Calculated properties

formula & symmetry & case & method & remark & result \\
\hline
C & #227 & Zr$_{C}$ center, charge -1, spin 1/2, about D2d symmetry, nucleus: C with 4 C at 1.54 to 1.55 Å, 4.37 Å from the atom with the most spin, mean of 8 alike & r²SCAN on HSE06 geometries & - & site spin magnetisation (Voronoi-cell integration) 0.005 electrons \\
4H-SiC & P63mc & B on Si's site next to S on C's site, 4H polytype, charge 0, spin 1/2, on the hexagonal site of C and the hexagonal site of Si, about Cs symmetry, nucleus: Si with 3 C at 1.83 to 1.84 Å and 1 S at 2.23 Å, with the most spin & HSE06 hybrid DFT & the cell is far too small for this state; sensitive to the k-mesh & site spin magnetisation (Voronoi-cell integration) 0.127 electrons; site-projected net spin of s character (PAW sphere) 0.004 electrons; integrated p spin density inside the atomic PAW sphere 0.043 electrons; d-orbital spin population in the atom's PAW sphere 0.009 electrons \\
diamond cubic Si & Fd-3m & In on Si's site next to Pt on Si's site, charge 0, spin 1/2, about Cs symmetry, nucleus: Si with 1 Pt at 2.32 Å and 3 Si at 2.34 to 2.39 Å, 4.02 Å from the atom with the most spin, mean of 2 alike & r²SCAN on HSE06 geometries & - & site spin magnetisation (Voronoi-cell integration) 0.064 electrons \\
α-quartz SiO2 & P3221 & Hf on Si's site next to Hf on Si's site, charge +1, spin 1/2, about C1 symmetry, nucleus: Si with 4 O at 1.60 to 1.61 Å, 3.29 Å from the atom with the most spin & PBEsol on HSE06 geometries & - & site spin magnetisation (Voronoi-cell integration) 0.000 electrons \\
HfSiO4 & I41/amd & Sn on Hf's site, charge -1, spin 1/2, about D2d symmetry, nucleus: Hf with 8 O at 2.08 to 2.32 Å, 3.61 Å from the atom with the most spin, mean of 4 alike & PBEsol on HSE06 geometries & this charge is never the stable one & site spin magnetisation (Voronoi-cell integration) 0.003 electrons \\
hafnium zirconium oxide (HfZrO$_{4}$) & #7 & Si$_{Hf}$-N$_{O}$ pair, polar orthorhombic phase, Hf and Zr in alternate (001) planes, charge 0, spin 1/2, on the O site with 2 Hf and 1 Zr at a mean 2.11 Å, about C1 symmetry, nucleus: Si with 4 O at 1.68 to 1.98 Å and 1 N at 1.83 Å, part of the defect, 1.83 Å from the atom with the most spin & HSE06 hybrid DFT & this charge is never the stable one & site spin magnetisation (Voronoi-cell integration) -0.011 electrons; site-projected net spin of s character (PAW sphere) -0.005 electrons; integrated p spin density inside the atomic PAW sphere -0.008 electrons; d-orbital spin population in the atom's PAW sphere -0.001 electrons \\
hafnium oxide (HfO$_{2}$) & #29 & N$_{O}$-Al$_{Hf}$ pair, charge +3, spin 1/2, on the O site with 3 Hf at a mean 2.10 Å, about C1 symmetry, nucleus: Hf with 7 O at 2.06 to 2.29 Å, 3.08 Å from the atom with the most spin & DD-PBE0 on HSE06 geometries & the electron may be partly the host's own & site spin magnetisation (Voronoi-cell integration) 0.010 electrons \\
α-Al2O3 & R-3c & C on Al's site next to F on O's site, charge +3, spin 1/2, about C1 symmetry, nucleus: Al with 6 O at 1.83 to 2.00 Å, 1.88 Å from the atom with the most spin & PBEsol on HSE06 geometries & - & site spin magnetisation (Voronoi-cell integration) -0.005 electrons \\
zinc-blende SiGe & #216 & P$_{Si}$-P$_{Ge}$ pair, an ordered alloy, charge +1, spin 1/2, about C3v symmetry, nucleus: Si with 4 Ge at 2.39 to 2.40 Å, 3.87 Å from the atom with the most spin, mean of 3 alike & DD-PBE0 on HSE06 geometries & - & site spin magnetisation (Voronoi-cell integration) 0.021 electrons \\
monoclinic ZrO2 & P21/c & Se on O's site, charge -1, spin 1/2, on the O site with 3 Zr at a mean 2.09 Å, about C1 symmetry, nucleus: Se with 4 Zr at 2.48 to 2.96 Å and 3 O at 2.68 to 2.79 Å, part of the defect, 2.49 Å from the atom with the most spin & DD-PBE0 on HSE06 geometries & - & site spin magnetisation (Voronoi-cell integration) 0.010 electrons \\
β-Ga$_{2}$O$_{3}$ & #12 & Ti$_{Ga}$-C$_{O}$ pair, charge 0, spin 1/2, on the Ga site with 6 O at a mean 2.00 Å and the O site with 3 Ga at a mean 1.87 Å, about Cs symmetry, nucleus: Ti with 1 C at 1.91 Å and 5 O at 1.92 to 2.15 Å, part of the defect, 1.91 Å from the atom with the most spin & HSE06 hybrid DFT & this charge is never the stable one & site spin magnetisation (Voronoi-cell integration) 0.125 electrons; site-projected net spin of s character (PAW sphere) 0.001 electrons; integrated p spin density inside the atomic PAW sphere 0.006 electrons; d-orbital spin population in the atom's PAW sphere 0.110 electrons \\
bixbyite Y$_{2}$O$_{3}$ & - & Zn$_{Y}$ center, charge 0, spin 1/2, on the Y site with 6 O at a mean 2.28 Å, about C1 symmetry, nucleus: Y with 6 O at 2.23 to 2.37 Å, 2.37 Å from the atom with the most spin & HSE06 hybrid DFT & a lower, rearranged state exists & site spin magnetisation (Voronoi-cell integration) -0.006 electrons; site-projected net spin of s character (PAW sphere) -0.001 electrons; integrated p spin density inside the atomic PAW sphere -0.005 electrons; d-orbital spin population in the atom's PAW sphere -0.007 electrons \\
zinc-blende GaAs & F-43m & Ga on As's site next to a vacancy of As, charge +2, spin 1/2, about Cs symmetry, nucleus: Ga with 3 As at 2.43 to 2.47 Å and 1 Ga at 2.46 Å, 2.46 Å from the atom with the most spin, mean of 2 alike & r²SCAN on HSE06 geometries & probably depends on the cell's size & site spin magnetisation (Voronoi-cell integration) 0.120 electrons \\
rutile SnO$_{2}$ & #136 & Al$_{Sn}$-Al$_{Sn}$ pair, charge 0, spin 1, about C1 symmetry, nucleus: Sn with 6 O at 2.02 to 2.23 Å, 3.74 Å from the atom with the most spin & HSE06 hybrid DFT & - & site spin magnetisation (Voronoi-cell integration) -0.006 electrons; site-projected net spin of s character (PAW sphere) -0.003 electrons; integrated p spin density inside the atomic PAW sphere -0.006 electrons; d-orbital spin population in the atom's PAW sphere -0.003 electrons; f-orbital spin population in the atom's PAW sphere 0.001 electrons \\
zinc-blende GaP & F-43m & N on P's site next to a vacancy of Ga, charge -2, spin 1/2, about C1 symmetry, nucleus: Ga with 4 P at 2.34 to 2.38 Å, 2.34 Å from the atom with the most spin & PBEsol on HSE06 geometries & - & site spin magnetisation (Voronoi-cell integration) 0.009 electrons \\
Ge & - & Zn$_{i}$ center, at the measured lattice, charge +1, spin 1/2, about Td symmetry, nucleus: Ge with 4 Ge at 2.44 to 2.45 Å, 5.02 Å from the atom with the most spin, mean of 4 alike & DD-PBE0 on HSE06 geometries & probably depends on the cell's size & site spin magnetisation (Voronoi-cell integration) 0.050 electrons \\
aluminum nitride (AlN) & - & Zr$_{Al}$-Y$_{Al}$ pair, charge 0, spin 1/2, about Cs symmetry, nucleus: Zr with 5 N at 2.05 to 2.72 Å, part of the defect and with the most spin & DD-PBE0 on HSE06 geometries & - & site spin magnetisation (Voronoi-cell integration) 0.526 electrons \\
rutile TiO$_{2}$ & - & Ru$_{Ti}$ center, charge +3, spin 1/2, about Cs symmetry, nucleus: Ti with 6 O at 1.88 to 2.14 Å, 3.68 Å from the atom with the most spin, mean of 4 alike & r²SCAN on HSE06 geometries & - & site spin magnetisation (Voronoi-cell integration) 0.004 electrons \\